Computed values

Task: estimate the HSE06 hybrid DFT result for Hf$_{\mathrm{Al}}$-Zn$_{\mathrm{Al}}$ in 2H-aluminium nitride (charge -1, spin 1/2, about Cs symmetry, nucleus: N with 3 Al at 1.87 to 1.89 Å and 1 Hf at 2.13 Å, 2.13 Å from the atom with the most spin) (remark: rough, as it's sensitive to the k-mesh).
Answer: ¹⁴N A-tensor eigenvalue of smallest magnitude 4.42 MHz, principal component of A(¹⁴N) with the second-largest magnitude 4.60 MHz, principal ¹⁴N hyperfine coupling constant of largest magnitude 8.41 MHz and part of the ¹⁴N hyperfine constant a$_{iso}$ due to core-electron spin polarization -0.63 MHz